DD-PBE0 on HSE06 geometries predicts that $\mathrm{Sr_{Al}}$ in wurtzite AlN (charge +1, spin 1, about Cs symmetry, nucleus: Al with 4 N at 1.85 to 1.94 Å, 1.94 Å from the atom with the most spin, mean of 2 alike) (remark: the isotropic part lacks core polarization) has an isotropic ²⁷Al hyperfine coupling a of -10.1 MHz and an axial ²⁷Al hyperfine coupling b (A∥ = a + 2b) of 0.40 MHz. HSE06 hybrid DFT gives the $\mathrm{La_{Al}}$-$\mathrm{La_{Al}}$ complex in corundum (Al$_{2}$O$_{3}$) (charge -1, spin 1/2, about C1 symmetry, nucleus: Al with 6 O at 1.80 to 2.06 Å, 3.39 Å from the atom with the most spin) (remark: the isotropic part lacks core polarization) an isotropic ²⁷Al hyperfine coupling a of 35.8 MHz and an axial ²⁷Al hyperfine coupling b (A∥ = a + 2b) of 1.26 MHz.